| crystal | space group | theory | density of states effective mass for electrons m<sub>de</sub> with the HSE06 hybrid functional [m_0] |
|---|---|---|---|
| 3R-silver indium oxide | - | HSE06 with spin-orbit coupling where it matters, at 300 K | 0.33 |
| Sr<sub>3</sub>Ge<sub>2</sub>B<sub>6</sub>O<sub>16</sub> | P-1, #2 | HSE06 with spin-orbit coupling where it matters, at 300 K | 0.59 |